| Compound | Symmetry | Case | Functional | Remark | Result |
|---|---|---|---|---|---|
| (CH3)2NNH2 adsorbed on Ir(111) precovered with 7.8 Cl per nm² | - | 1.03 nm² cell | optB88-vdW//rev-vdW-DF2 | the same calculation in rev-vdW-DF2 missed its lab check on clean surfaces; the search may have missed a lower arrangement of the layer | adsorption energy E_ads (negative = bound) -1.42 eV; adsorption energy difference from the bare surface (positive if weaker) 0.40 eV |
| antimony in place of an ruthenium atom in amorphous Ru46W28N26 | - | avg. over sites | r²SCAN | not checked against measurements; a learned potential made the glass; only 2 sites gave a value | substitutional formation energy referenced to bulk Sb and bulk Ru 0.15 eV |
| vitreous Hf2Si2O5N2 | - | reaction Si-N + HBr → Si-Br + H-N of one molecule with one Si-N bond, at one 1.78 Å bond picked for a low transition state, with the attacked Si bonded to 2 O and 2 N, and the leaving N to 1 Si and 3 Hf at angles of 98°, 112° and 136° to the bond, with the molecule beside it, before it reacts | r2SCAN+rVV10 | a learned potential made the glass; other bonds change too | Si–N distance for the scissile bond (attacked to departing atom) 1.77 Å; distance of the molecule's bromine atom from the attacked silicon atom 4.48 Å; separation of the migrating hydrogen from the molecule-derived bromine 1.45 Å; interatomic distance between the departing N and the migrating H 3.32 Å |
| the reaction Ru(tmm)(CO)3* → Ru(tmm)(CO)2* + CO* on Ru(10-15) precovered with 8.9 CO per nm² | - | 1.69 nm² cell, tmm: trimethylenemethane | RPBE//rev-vdW-DF2 | - | apparent activation barrier, referenced to the gas-phase reactant 1.78 eV |
| cation–anion codoped Pca2₁ HfO2 (La on 6.25% of cation sites, H on 3.12% of anion sites) | - | fully relaxed, single Hf30La2O62H2 SQS | GGA-PBEsol | not checked against measurements | bulk modulus K (VRH) 206 GPa; shear modulus (Voigt–Reuss–Hill average) 104 GPa |
| α-cristobalite SiO2(101) surface with 4.9 single silanol groups/nm² | - | reaction O-BBr2* + H2O → O-BBr(OH)* + HBr (co-reactant's ligand exchange; following O-H* + BBr3 → O-BBr2* + HBr; the grafted B is bonded to one O of the surface), simulation box cross-sectional area: 1.63 nm2 | HSE06-D3(BJ)//r2SCAN+rVV10 | - | calculated thin-slab E_g including surface states prior to reaction 6.63 eV; highest occupied level of the slab relative to the vacuum level before the reaction -8.15 eV; lowest unoccupied eigenvalue of the slab prior to the step (E_vac = 0) -1.53 eV; calculated thin-slab band gap including surface states at the transition state 5.93 eV; calculated gap between the highest occupied and lowest unoccupied levels of the reacted thin slab (surface states included, any gaseous product removed) 7.12 eV; E_HOMO − E_vac of the slab after the reaction step with any gaseous product removed -8.41 eV |
| the aqueous cleavage of the Ge-O bond of Ge(GeH3)3-OGeH3 (a cluster model of germanium's native oxide) by HF2⁻ | - | 3 further explicit waters, etchant at 1 mol/L, associative path | ωB97M-V/C-PCM//B3LYP-D4 | this method missed its lab check | ΔG‡ at 25 °C (maximum rise in G from the reactants or any prior minimum) 77.6 kJ mol⁻¹; log10 of the pseudo-first-order Eyring rate constant per bond in s⁻¹ at 25 °C and 1 mol/L etchant -0.8 |
| a-In–Ga–Zn–O with cation ratio In:Ga:Zn = 2:3:1 | - | O atom (bonded to 2 In and 1 Ga; 3.34 Å from the defect) at interstitial H (charge -1; as H on metal; nearest metals Zn at 1.6 Å, Zn at 1.8 Å, In at 2.6 Å, Ga at 3.1 Å and Ga at 3.4 Å) | r²SCAN | not checked against measurements; a learned potential made the glass; usually not the lowest form at this charge; includes a lasting rearrangement of the glass; without the cell's charged background, about 0.2 eV higher per unit of positive charge; with the core hole its sign may differ | initial-state contribution to the O 1s binding energy shift from the average over O atoms in the defect-free film -0.23 eV; initial-state O 1s core-level shift (CLS) from the same atom's binding energy in the pristine structure 0.16 eV |
| unsupported 6-cation-layer (010) slab cleaved from ferroelectric o-ZrO2 (Pca21) | - | Ps ∥ c, clean 2×1 surface supercell, 1 Al_Zr and 1 H_i per 54 Å² cell, placed in cation layer 2 | r2SCAN+rVV10 | not checked against measurements; the k-mesh can miss a band edge | vacuum level on the side nearer the dopants minus the valence band edge energy 7.84 eV; ionization energy (IE) on the side opposite the dopants 8.01 eV; surface electron affinity on the side of the slab closer to the dopants 4.16 eV; electron affinity of the far surface 4.33 eV; calculated band-gap energy (counting any surface states) 3.7 eV |
| vacuum-separated ZrO2 (111) slab containing 5 cation planes and constructed from the nonpolar orthorhombic structure (space group Pbcn) | - | Miller indices referred to a 5.0 × 5.6 × 5.2 Å cell, 1 HF adsorbed per 48 Å² surface cell on each side | r2SCAN+rVV10 | not checked against measurements; the Pbcn crystal isn't quite a minimum; it may have no barrier to the lower form; only metastable | surface stress along the 7.22 Å cell edge (tensile positive) 4.05 N/m; surface stress perpendicular to the 7.22 Å cell edge (tensile positive) 3.23 N/m; magnitude of the surface shear stress along the 7.22 Å cell edge 1.35 N/m |
| amorphous-phase Ga2O3 | - | Ga atom (bonded to 5 O; 3.65 Å from the defect) at an O vacancy (charge +2; the missing O was bonded to 3 Ga; nearest metals Ga at 1.4 Å, Ga at 2.0 Å, Ga at 2.3 Å, Ga at 2.7 Å and Ga at 3.3 Å) | HSE06 on r2SCAN geometries | such values missed their lab check; a learned potential made the glass | C_Q(⁷¹Ga) -15.9 MHz |
| gas-phase dissociative electron attachment e⁻ + SiMe2F(NHSiMe3) → SiMe2(NHSiMe3)⁻ + F | - | - | CCSD(T)//ωB97X-D3(BJ) | not checked against measurements | thermodynamic energy threshold E_thr at 0 K 5.88 eV |
| amorphous ternary oxide containing indium and zinc in a mole ratio of 2 to 1 | - | O atom (bonded to 3 In and 1 Zn; 2.77 Å from the defect) at interstitial H (charge -1; as H on metal; nearest metals In at 1.8 Å, In at 2.0 Å, Zn at 2.9 Å, Zn at 3.1 Å and In at 3.4 Å) | r²SCAN | not checked against measurements; a learned potential made the glass; usually not the lowest form at this charge; without the cell's charged background, about 0.2 eV higher per unit of positive charge; with the core hole its sign may differ | initial-state contribution to the O 1s binding energy shift from the average over O atoms in the defect-free film -0.31 eV; initial-state O 1s core-level shift (CLS) from the same atom's binding energy in the pristine structure 0.13 eV |
| gas-phase reaction MoCp2 + cyclo[NHSiH2NHSiH2] → MoH(cyclo[NSiH2NHSiH2])Cp2 | - | second reactant: a molecular model of a silazane ring of two Si; surface modeled: silicon nitride | transition-state theory with Eckart tunneling on ωB97M-V//ωB97X-D3(BJ) | not checked against measurements; a structure keeps a stray imaginary mode; needs a change of spin, so may be far slower; another path, which needs no crossing of spins, may set the rate | common logarithm of the limiting high-pressure reaction probability per collision via the singlet route at 100 °C -12.4; common logarithm of the limiting high-pressure reaction probability per collision via the singlet route at 200 °C -11.2; common logarithm of the limiting high-pressure reaction probability per collision via the singlet route at 300 °C -10.3; common logarithm of the limiting high-pressure reaction probability per collision via the singlet route at 400 °C -9.7 |
| β-ZrF4(100) plus one ZrF4 formula unit | - | reaction Zr(THF)* + THF(g) → Zr(THF)2* at the added Zr atom (originally bonded to 6 F), periodic surface cell, 1.54 nm² in area | HSE06-D3(BJ)//r2SCAN+rVV10 | not checked against measurements; a state may be metastable | reaction energy of the ligand uptake step -1.29 eV |
| hexagonal La2O3 | P-3m1 | oxygen-site carbon, total magnetic moment 1 μB for q = +5 and 0 μB for q = +4, metastable configuration at q = +5 | r²SCAN | it has rearranged away from the named sites; one charge is never the lowest (negative U); an unsure charge correction; one charge would lose its carrier to a band; such energies were too low in their lab check | E_em for electron capture at q = +5 (vertical, if radiative) 2.81 eV |
| tetragonal (P42/nmc) HfO2 with Al on 6.25% of the cation sites and Nb on 6.25% of the cation sites | - | clamped to the polar phase's (001) plane at +2% biaxial strain, in its own lowest orientation, one quasi-random Hf28Al2Nb2O64 cell | GGA-PBEsol | the same calculation in r2SCAN+rVV10 missed its lab check; the tetragonal cell is distorted, and is tetragonal only on average | total energy minus that of the monoclinic film 94.8 meV per formula unit |
| alpha-quartz GeO2 | P3121 | Al on Ge's site next to Si on Ge's site, charge +1, spin 1, about C1 symmetry, nucleus: O with 1 Si at 1.70 Å and 1 Al at 1.82 Å, 2.87 Å from the atom with the most spin | HSE | - | ¹⁷O hyperfine coupling (A_xx + A_yy + A_zz)/3 -23.5 MHz; ¹⁷O anisotropic HFCC A_aniso (A∥ = A_iso + 2A_aniso) -58.5 MHz; ¹⁷O quadrupole coupling constant -12.4 MHz; asymmetry parameter of the electric-field-gradient (EFG) tensor 0.64; site spin magnetisation (Voronoi-cell integration) 0.766 electrons; local s-channel spin population (PAW-sphere projection) 0.011 electrons |
| TiN/o-HfO2/TiN stack in short circuit ((001)-oriented Pca2_1 film, Ti-terminated (111) electrodes) | - | 8 cation planes thick, rock-salt TiN strained to fit the film, abrupt single-domain model, polarization counted from cubic fluorite, with 1/2 O added and 1/2 H added for each outermost cation at its top interface | RPBE on r2SCAN+rVV10 geometries | not checked against measurements; such voltages were far off in lab checks, mostly with the wrong sign | built-in voltage (Φ_Bn,top − Φ_Bn,bottom)/q at D = 0 -0.03 V |
| rearranged form of amorphous HfO2 with F, then modified (O replaced by 2 F: 5.0 per nm²) | - | recoil ejection of HfF5 from the surface, kick along the outward normal to the group HfF5 as a whole with ligands that it shared with its neighbours, which has 2 Hf-F and 4 F-Hf bonds to the surface and whose Hf lies 1.82 Å below the highest atom, 1.19 nm² cell at 0 K, one trajectory after a recoil of 7.741 eV, the departing fragment being the kicked atoms with any ligands that hung on them, less any that have broken away | r2SCAN molecular dynamics | may be off, as the trajectory didn't conserve energy well; a learned potential made the glass | restoring force on the departing fragment at 23.04 fs 5.95 eV/Å; restoring force on the departing fragment at 53.04 fs 2.77 eV/Å; restoring force on the departing fragment at 89.04 fs 2.43 eV/Å; restoring force on the departing fragment at 140.04 fs 1.55 eV/Å; restoring force on the departing fragment at 212.04 fs -0.36 eV/Å; restoring force on the departing fragment at 314.03 fs -0.82 eV/Å |
| Nb-doped 2H-MoTe2 (P63/mmc) with 4.17% of Mo sites substituted (5.4×10²⁰ cm⁻³) | - | bulk layered compound, periodic impurities in the neutral charge state, lattice vectors from r2SCAN+rVV10 before doping, SOC off | r2SCAN on r2SCAN+rVV10 geometries | the same calculation in HSE06 missed its lab check | calculated change in the gap between the host-like VBM and CBM on doping -0.022 eV |
| a-In–Ga–Zn–O with cation ratio In:Ga:Zn = 1:4:1 | - | O atom (bonded to 1 Ga and 2 Zn at 1.82 to 2.01 Å), pristine structure from quench run 3 | HSE06 on r2SCAN geometries | such values missed their lab check; a learned potential made the glass | ¹⁷O quadrupole coupling constant (C_Q) -3.39 MHz |
| the reaction SiHCl3* → SiCl3* + H* on Si-terminated C54-TiSi2(111) precovered with 8.8 CH3 per nm² | - | 1.36 nm² cell | harmonic transition-state theory on optB88-vdW//rev-vdW-DF2 | the same calculation in rev-vdW-DF2 missed its lab check on clean surfaces' barriers; the surface itself rearranges; the barrier may be too high, as the path starts above the reactants' lowest state; the layer rearranges into a higher form than its reference, and a lower one may exist; may include a further rebuilding of the surface; a lower path, on which other bonds change too, may exist; the barrier may be too low, as DFT didn't follow the whole path; may be too fast, as any rise to the separated fragments isn't counted | base-10 logarithm of the forward reaction rate constant in s⁻¹ at 200 °C -3.8; base-10 logarithm of the forward reaction rate constant in s⁻¹ at 300 °C -0.9; base-10 logarithm of the forward reaction rate constant in s⁻¹ at 400 °C 1.2 |
| one N atom on free-standing graphene with a divacancy whose 4 rim atoms each carry one H | - | - | r2SCAN+rVV10 | r2SCAN+rVV10 missed the one such barrier measured; an electronic state is unsure; a trap on the path costs more to leave; assumes that the spin changes freely | energy barrier from its landing spot through the sheet to the opposite side 1.62 eV |
| Al3InP4 | P-43m | indium-site lanthanum, ordered alloy | r²SCAN | - | nearest-neighbor La-P distance (charge state +1) 2.76 Å; off-center displacement of La (charge state +1) 0.36 Å; nearest-neighbor La-P distance (charge state 0) 2.78 Å; off-center displacement of La (charge state 0) 0.05 Å |
| reaction Rh(CH2CHCHCH2)(Cp)* → Rh(Cp)* + CH2CHCHCH2* on Rh(111) precovered with 12.7 H per nm² | - | slab area 1.57 × 10⁻¹⁴ cm² per cell | harmonic transition-state theory on r2SCAN+rVV10//rev-vdW-DF2 | the same calculation in rev-vdW-DF2 missed its lab check on clean surfaces' barriers; an adsorbate's ring lies on the surface, and has nearly left its metal; an adsorbed state may be short-lived; no saddle was found on the path; the slab's lower magnetic state isn't used; may be too fast, as any rise to the separated fragments isn't counted | base-10 logarithm of the forward reaction rate constant in s⁻¹ at 200 °C -2.7; base-10 logarithm of the forward reaction rate constant in s⁻¹ at 300 °C 0.7; base-10 logarithm of the forward reaction rate constant in s⁻¹ at 400 °C 3.1 |
| the product complex of the gas-phase protolysis Ru(CH3)Cp(CO)2 + HCl → Ru(CH3)Cl(CO)2 + CpH | - | singlet | ωB97X-D3(BJ) | - | distance between the H and C atoms that become bonded in the reaction 1.10 Å; hydrogen-carbon bond order from Mayer analysis for the bond that the reaction forms 0.94 |
| gaseous MoCl2(NCMe)2 | - | name: bis(acetonitrile)dichloromolybdenum | ωB97M-V//ωB97X-D3(BJ) | not checked against measurements; the ion may have a lower form | EA (adiabatic, to the rearranged anion) 1.65 eV |
| NO adsorbed on Al-terminated D023-ZrAl3(110) | - | - | r2SCAN+rVV10//rev-vdW-DF2 | the same calculation in rev-vdW-DF2 missed its lab check; some starts fell apart, so it may be short-lived | adsorption energy E_ads (negative = bound) -3.19 eV; energy of formation from NH3(g), H2O(g) and H2(g) 1.27 eV |
| adsorbed CH2NCCH on the Al/Cu-terminated (001) facet of the η2 phase of CuAl (lattice parameters a > c > b) | - | - | rev-vdW-DF2 | - | change in zero-point energy upon adsorption 0.08 eV; q_ads (Bader) -1.59 e; ΔΦ (after minus before adsorption) at one adsorbate per 1.23 nm² -0.09 eV; highest-frequency harmonic mode of the adsorbate 3127 cm-1 |
| Ca:Hf0.5Zr0.5O2 in the antipolar Pbca phase, 6.25 cation% Ca, with compensating V_O on 3.12% of O sites | - | epitaxially strained to the (111) plane of the polar phase at 0% biaxial strain, in its own lowest-energy orientation, single Hf15Zr15Ca2O62 SQS | r2SCAN+rVV10 | - | effective coordination number of Ca 5.8; average bond length l_av of Ca 2.314 Å; effective coordination number of Hf 6.6; average bond length l_av of Hf 2.125 Å; effective coordination number of Zr 6.6; average bond length l_av of Zr 2.146 Å |
| RhSi | Pnma | added Cl atom, occupying a Si site after displacing its Si atom | r²SCAN | not checked against measurements; may not be converged with the cell's size; may depend on the cell's size | E_f − E_f,min for Cl sites, Rh-rich limit bounded by zero native defect formation energy 4.33 eV; E_f − E_f,min for Cl sites, Si-rich limit bounded by zero native defect formation energy 2.90 eV; formation energy above that of the most favorable Cl site, for chemical potentials at the middle of their allowed range 2.78 eV |